DFT results

r²SCAN ΔSCF on HSE06+D3(BJ) geometries predicts that an O atom (bonded to 1 Si at 1.54 Å; 0.0 Å from the defect's centre; 0.7 Å into the amorphous SiO2 from the interface) at an O dangling bond (backed by one Si) (charge -1; 0.7 Å into the amorphous SiO2 from the interface) in a stack of amorphous SiO2 on monolayer MoS2 (remark: atoms' shifts narrowly missed their lab check; one small model of the interface) has a core-level O 1s binding-energy shift (relative to the same atom without the defect) of -4.75 eV.

LAK on r²SCAN geometries predicts that Bi-doped Ge (Fd-3m, 2.0×10²⁰ cm⁻³, 0.463 at.% substitutional Bi) (periodic dopants in charge state q = 0, undoped lattice parameters from r2SCAN, w/o SOC, CB edge taken as Ec(L)) (remark: not checked against measurements; the sampled k-points may miss some valleys) has a Fermi level above the conduction band edge (undoped host with as many electrons in jellium) of 0.194 eV.

r²SCAN with half a core hole predicts that an O atom (neighbours Ga at 1.85 Å (which has 4 O), Ga at 1.85 Å (5 O), Ga at 2.08 Å (6 O)) in amorphous-phase Ga2O3 (quenched, defect-free, sample ID 1, 1 eV broadening applied, energy calibrant: measured ZnO peak) (remark: such values missed their lab check; a learned potential made the glass) has an onset of the O K-edge absorption (where the cross-section reaches 0.25 Mb) of 532.80 eV, a centroid of the O K-edge absorption (over 528 to 548 eV) of 539.17 eV, a peak energy of the O K-edge absorption (1st of 2 peaks) of 535.1 eV and a peak energy of the O K-edge absorption (2nd of 2 peaks) of 541.1 eV.

self-consistent HSE06 on r²SCAN+rVV10 geometries gives a short-circuited TiN(111)/AlN(0001)/TiN(111) capacitor with a wurtzite film and N-terminated electrodes (8 cation layers, mismatch taken up by straining the rock-salt TiN, abrupt interfaces, no domain walls) (remark: not checked against measurements; an electrode reconstructed; sensitive to the k-mesh; a hybrid is unreliable in the metal) an out-of-plane electric field in the film (negative if it opposes the polarization) of 2.8 MV/cm.

r²SCAN+rVV10 gives B3 (zinc blende) GaN substitutionally doped with 2.08 cation% Mg and 2.08 anion% O (zero external stress, random alloy modelled by one Ga47MgN47O SQS) a volume per cation site of 22.67 Å³.

CCSD(T)//ωB97X-D3(BJ) gives the gas-phase dissociative ionization e⁻ + SiMe2(NHSiMe3) → SiMe2 + NHSiMe3⁺ (rearranged) + 2 e⁻ (remark: not checked against measurements) a thermochemical threshold energy at 0 K of 9.40 eV.

r²SCAN+rVV10 predicts that a free-standing (011) film of 8 cation layers cut from monoclinic (P21/c) HfO2 (with 1 × (O added as a peroxide) on each face per 37 Å² cell) (remark: not checked against measurements) has a mean bond length of O bound to 2 cations (at the surface) of 1.96 Å, a mean Bader charge of O bound to 2 cations (at the surface) of -1.20 e, a mean bond length of O bound to 3 cations (at the surface) of 2.09 Å, a mean Bader charge of O bound to 3 cations (at the surface) of -1.31 e, a mean bond length of peroxide O bound to 1 cation (at the surface) of 2.02 Å and a mean Bader charge of peroxide O bound to 1 cation (at the surface) of -0.59 e.

HSE06 on r²SCAN geometries predicts that a Ga atom (neighbours O at 1.79, 1.81, 1.85 and 1.91 Å; nearest metal Zn at 2.78 Å; 3.56 Å from the defect) at an O vacancy (charge +1; the missing O was bonded to 2 Ga and 2 Zn; nearest metals Ga at 1.7 Å, Zn at 2.4 Å, Zn at 2.7 Å, Ga at 2.9 Å and Zn at 3.3 Å) in amorphous oxide of Ga and Zn in the atomic ratio 1:2 (remark: a learned potential made the glass; it may ionize in a larger cell; this form is never the stable one in HSE06) has a net s spin on the atom (in its PAW sphere) of 0.001 electrons, a net p spin on the atom (in its PAW sphere) of 0.001 electrons and a net d spin on the atom (in its PAW sphere) of 0.001 electrons.

r²SCAN on r²SCAN+rVV10 geometries predicts that a surface Ti atom (bonded to 5 N, and to F of the adsorbate; 0.1 Å above the adsorbate-free surface's top heavy atom; one of 2 alike) beside reacted octafluorocyclobutane (split into C4F6 (on Ti) and 2 × F (on Ti)) on pristine TiN(100) (surface coverage 0.86 nm⁻²) (remark: other products may be lower) has a Bader charge of Ti (ground state) of 2.03 e and a Bader charge of Ti (with the core hole, counting its charge) of 1.67 e.

PBEsol on rescaled r²SCAN geometries gives an isolated 3.05 nm thick (10-10) slab of hexagonal Ru [P6_3/mmc, #194] (26 atomic layers, Ru termination top and bottom, bulk-truncated d12 = 0.78 Å) (remark: functionals differ widely on its moments) a density of states at the Fermi level of 0.901 states/(eV atom).

ωB97X-D3(BJ) gives gaseous TaH2Cl3⁺ (doublet, rearranged, cation of: trichlorodihydridotantalum) a Hirshfeld charge on the Ta atom of 0.73 e, a least positive Hirshfeld charge on one H atom of 0.08 e, a most positive Hirshfeld charge on one H atom of 0.10 e, a least positive Hirshfeld charge on one Cl atom of 0.02 e, a most positive Hirshfeld charge on one Cl atom of 0.04 e and a Hirshfeld spin population on the Ta atom of 0.86.

harmonic transition-state theory on optB88-vdW//rev-vdW-DF2 gives the reaction SiHCl3* → SiCl3* + H* on Si-terminated HfSi(210) (axes b < c < a) (remark: the same calculation in rev-vdW-DF2 missed its lab check on barriers; it probably has a faster way to split) a log10 of the forward rate constant in s⁻¹ (200 °C) of 12.6, a log10 of the forward rate constant in s⁻¹ (300 °C) of 12.6, a log10 of the forward rate constant in s⁻¹ (400 °C) of 12.6, a log10 of the backward rate constant in s⁻¹ (300 °C, per site at unit coverages) of 8.6 and a log10 of the reaction probability per collision from the gas (300 °C) of 0.0.